Simulation summary

Au1 Pb1 Pr1 (P6_3mc, #186) | PET-OMat-S (machine-learned potential) | stiffness matrix element C44: 40.43 GPa | polycrystalline Poisson's ratio ν (Hill average): 0.282 | polycrystalline longitudinal sound velocity: 3.106 km/s | aggregate shear-wave velocity V_S: 1.710 km/s | Θ_D (elastic): 189.0 K
C1 Lu2 S1 (P6_3/mmc, #194) | PET-MAD-S 1.6 (machine-learned potential) | stiffness matrix element C44: 93.69 GPa | polycrystalline Poisson's ratio ν (Hill average): 0.173 | polycrystalline longitudinal sound velocity: 5.030 km/s | aggregate shear-wave velocity V_S: 3.162 km/s | Θ_D (elastic): 400.2 K
Nb2 Ru3 Sc1 (P4/mmm, #123) | PET-OMat-S (machine-learned potential) | stiffness matrix element C44: 71.70 GPa | polycrystalline Poisson's ratio ν (Hill average): 0.320 | polycrystalline longitudinal sound velocity: 5.662 km/s | aggregate shear-wave velocity V_S: 2.913 km/s | Θ_D (elastic): 383.3 K
Ga3 In1 O8 Zn2 (R-3m, #166) | MACE-MPA-0 (machine-learned potential) | stiffness matrix element C44: 61.50 GPa | polycrystalline Poisson's ratio ν (Hill average): 0.310 | polycrystalline longitudinal sound velocity: 6.435 km/s | aggregate shear-wave velocity V_S: 3.375 km/s | Θ_D (elastic): 499.2 K
As2 Ca1 Ni2 Sc1 (P-3m1, #164) | PET-OMat-S (machine-learned potential) | stiffness matrix element C44: 39.01 GPa | polycrystalline Poisson's ratio ν (Hill average): 0.328 | polycrystalline longitudinal sound velocity: 4.462 km/s | aggregate shear-wave velocity V_S: 2.258 km/s | Θ_D (elastic): 289.4 K
Cu1 Na2 P1 S4 (I-4, #82) | HSEsol | stiffness matrix element C44: 21.04 GPa | polycrystalline Poisson's ratio ν (Hill average): 0.375 | polycrystalline longitudinal sound velocity: 4.247 km/s | aggregate shear-wave velocity V_S: 1.897 km/s | Θ_D (elastic): 232.8 K
Zr2AuC (P63/mmc) | PET-OMAD-S (machine-learned potential) | stiffness matrix element C44: 39.49 GPa | polycrystalline Poisson's ratio ν (Hill average): 0.340 | polycrystalline longitudinal sound velocity: 4.530 km/s | aggregate shear-wave velocity V_S: 2.229 km/s | Θ_D (elastic): 292.4 K
Hf2 N3 Y1 (P-3m1, #164) | MACE-MPA-0 (machine-learned potential) | stiffness matrix element C44: 138.3 GPa | polycrystalline Poisson's ratio ν (Hill average): 0.261 | polycrystalline longitudinal sound velocity: 6.071 km/s | aggregate shear-wave velocity V_S: 3.455 km/s | Θ_D (elastic): 492.9 K